First-principles data

| compound | symmetry | case | theory | remark | result |
|---|---|---|---|---|---|
| gas-phase dissociative ionization e⁻ + SbH2(SMe) → SbH(SMe) + H⁺ + 2 e⁻ | - | - | r²SCAN-D4//ωB97X-D3(BJ) | not checked against measurements | thermochemical threshold at 0 K 16.16 eV |
| model 2 of the SiO2/Si3N4 interface | - | O atom (bonded to 2 Si at 1.62 to 1.64 Å with an angle of 146°; 5.1 Å into the amorphous SiO2 from the interface) in a stack | r²SCAN ΔSCF on HSE06 geometries | atoms' shifts narrowly missed their lab check; one small model of the interface | ΔE_B(O 1s) referenced to the average line position inside the a-SiO2 layer 0.17 eV |
| a-SiO2 with an OH site density of 4.1 sites/nm² | - | tricarbonyl(trimethylenemethane)ruthenium adsorbed on a full inhibitor layer of (3-aminopropyl)triethoxysilane (bound by APTES + H* → SiC7H18NO2* + C2H6O; 1.4 per nm²), less one molecule per cell,, 1.45 nm² of surface per supercell | transition-state theory on r²SCAN+rVV10 | not checked against measurements; one patch of a glass that a learned potential made; the slab has a lower form; with estimated vibrations | activation energy of non-dissociative desorption at 250 °C (Arrhenius) 0.67 eV; log10 of the pre-exponential for desorption of the adsorbed molecule without reaction, in s⁻¹, at 250 °C 17.6; log10 of the molecular desorption rate constant in s⁻¹ at 150 °C 9.5; log10 of the molecular desorption rate constant in s⁻¹ at 250 °C 11.1; log10 of the molecular desorption rate constant in s⁻¹ at 350 °C 12.1 |
| CoSi2(111) (bare, Si-Co-Si termination) | - | C atom (bonded to O and Mo; one of 5 alike) of intact adsorbed Mo(CO)6, surface coverage 0.91 nm⁻² | r²SCAN ΔSCF on r²SCAN+rVV10 geometries | its lab check passed, but had no case like this; at best metastable, as a reacted form is lower | binding energy E_b of the carbon 1s level with respect to the Fermi energy after calibration to one experimental line 286.14 eV |
| Mo(110)/a-Al2O3/Mo(110) MIM structure with 6.2 added oxygen atoms per nm² | - | model's 2 Mo atoms bonded to four Mo and three O in the electrode in a stack | PBEsol on r²SCAN geometries | atoms' shifts narrowly missed their lab check; one small model of the interface; the stack has a lower, rebuilt form | average initial-state Mo 3d core-electron binding energy shift (ΔCEBE) from the mean line in the electrode interior 0.56 eV; min. initial-state Mo 3d BE shift vs. the mean BE inside the electrode 0.56 eV; maximum initial-state Mo 3d core-level shift relative to the mean line inside the electrode 0.57 eV |
| a free-standing (100) film of 6 cation layers cut from antipolar orthorhombic (Pbca) ZrO2 | - | indexed on a 10.1 × 5.3 × 5.1 Å cell, with 2 HF taken up on each face per 27 Å² cell | HSE06 on r²SCAN+rVV10 geometries | not checked against measurements | E_surf (mean of both faces, relative to the crystal and free HF at 0 K) -0.82 J/m²; total energy referenced to the bulk monoclinic (P21/c) crystal and isolated HF molecules at T = 0 K -172.1 meV per cation; E(parent bulk) − E(monoclinic P21/c bulk) 55.1 meV per cation; ΔE_ads per HF vs. the bare slab (exothermic if negative) -2.145 eV |
| gas-phase reaction RuOF3 → RuOF2 + F | - | - | r²SCAN-D4//PBE0-D3(BJ) | not checked against measurements; a ground state's spin is unsure | ΔH_298K of reaction 337.2 kJ mol⁻¹ |
| one added water molecule (whole or as two hydroxyls) in amorphous In-Ga oxide (In:Ga = 3:1) | - | at a site beside a void where it rests at charge 0 as two hydroxyls, with O bonded to In at 2.17 Å, In at 2.21 Å, In at 2.23 Å, and O bonded to Ga at 1.86 Å, Ga at 2.17 Å | r²SCAN | a learned potential made the glass; not checked against measurements, and a related check on crystals missed; one site in one model | energy of the dissociated state (two OH groups) relative to the molecular state -0.18 eV |
| molybdenum (100) surface, bare before adsorption, with 1.3 × 10¹⁴ S atoms/cm² adsorbed | - | periodic surface cell, 0.79 nm² in area | r²SCAN+rVV10 | a rebuilt layer, which a real surface needn't reach; r2SCAN+rVV10's magnetism here may be an artefact | mean Bader charge of added S bonded to 5 Mo -1.05 e; d_S-Mo (avg.), added S bound to 5 Mo 2.546 angstrom |
| HfO2 (amorphous, 6.7 surface OH per nm²) | - | surface Hf atom (bonded to 6 O, and to Cl of the adsorbate; 1.3 Å below the adsorbate-free surface's top heavy atom) beside reacted Si(nPr)Cl3 (split into C3H7Cl2Si (on O) and Cl (on Hf)), surface coverage 0.84 nm⁻² | HSE06 ΔSCF on r²SCAN+rVV10 geometries | its lab check passed, but had no case like this; one small patch, and a learned potential made the glass; its calibration, in a metal, may not carry over; other products may be lower; less sure for a transition metal in a compound | binding energy E_b of the hafnium 4f7/2 level with respect to the vacuum level of the surface without adsorbates (calibrated to one measured line) 21.49 eV |
| Si0.5Ge0.5(100)-(2×1), with one Cl on each dimer atom | - | etch step (*Si)SiCl3 + H(g) → *Si• + SiHCl3(g) (H• breaking the last Si-Si back bond; once the site has reacted with 2 Cl2), periodic surface cell, 1.22 nm² in area | HSE06-D3(BJ)//r²SCAN+rVV10 | not checked against measurements; includes the strain of a crowded layer; one random arrangement of the alloy | reactant adsorption energy before reaction (negative means binding) -0.02 eV |
| AlMe3 on H-terminated Ge(100)-(2×1) with one H per dimer atom | - | undissociated, 0.78 molecules/nm² | r²SCAN+rVV10 | - | Q_Bader(adsorbate), net -0.01 e; change in vacuum level on adsorption 0.25 eV |
| C | Fd-3m | interstitial Al, charge +2, 1 unpaired electron, no free-carrier scattering, 1e20 defects/cm³ | PBEsol (partly with r²SCAN force constants) + T-matrix and Boltzmann transport | the same calculation in r2SCAN missed its lab check on dopants that give free carriers; leaves out scattering by the defect's spin or reorientation; from a small supercell, whose images affect the defect strongly | lattice thermal conductivity κ_L at 300 K with the defect modeled as a massless force-constant perturbation 662 W/mK |
| amorphous InGaZnO4 of low density (5.53 g/cm³) | - | H atom (of a hydroxyl; nearest O at 0.968 and 2.24 Å; its O has Zn at 2.05 Å (which has 4 O), In at 2.16 Å (6 O), In at 2.57 Å (6 O)) at interstitial H (charge +1; as a hydroxyl; nearest metals Zn at 2.4 Å, In at 2.6 Å, In at 2.7 Å, Ga at 2.9 Å and In at 3.4 Å) | r²SCAN | such values missed their lab check, which had only other elements; a learned potential made the glass; includes a lasting rearrangement of the glass | quadrupolar coupling C_Q(²H) 0.296 MHz; quadrupole asymmetry parameter η 0.01 |
| gas-phase reaction MoF5(OEt) → MoF5 + OEt | - | - | ωB97M-V//PBE0-D3(BJ) | not checked against measurements; unsure, as CCSD(T) disagrees | DH_298 (bond dissociation enthalpy) 244.2 kJ mol⁻¹; ΔG (298 K, 1 bar) 185 kJ mol⁻¹; ΔG (500 K, 1 bar) 144 kJ mol⁻¹; ΔG (700 K, 1 bar) 104 kJ mol⁻¹ |
| a-InGaZnO (In:Ga:Zn = 4:2:3) | - | Zn atom (bonded to 4 O; 2.67 Å from the defect) at an O vacancy holding one H (charge +1; as H on metal; the missing O was bonded to 2 In and 1 Ga; nearest metals Ga at 1.7 Å, In at 2.2 Å, In at 2.3 Å, Zn at 2.7 Å and Zn at 3.5 Å) | r²SCAN | such values missed their lab check; a learned potential made the glass | ⁶⁷Zn quadrupole coupling constant (C_Q) 19.5 MHz; quadrupole asymmetry parameter η 0.61 |